First-principles data

delafossite PdCoO2 [R-3m] by MACE-MPA-0 (machine-learned potential) => cell volume per atom 11.0 Å3/atom